{"compound": "MoI2* on Mo(321)", "method": "rev-vdW-DF2", "remark": "some starts fell apart, so it may be short-lived", "shortest bond from adsorbate Mo to surface Mo [Å]": 2.42, "shortest bond from adsorbate I to surface Mo [Å]": 2.87, "longest Mo-I bond length within the adsorbate [Å]": 3.16}
{"compound": "Mo((CH3)3CN)2(N(CH3)2)(NH) adsorbed on Mo/N-terminated β-Mo2N(001)", "method": "rev-vdW-DF2", "remark": "the program warned about an electronic state", "shortest bond from adsorbate Mo to surface Mo [Å]": 2.74, "shortest bond from adsorbate N to surface Mo [Å]": 1.96, "C-C bond length within the adsorbate [Å]": 1.54, "longest Mo-N bond length within the adsorbate [Å]": 2.25, "longest C-N bond length within the adsorbate [Å]": 1.47}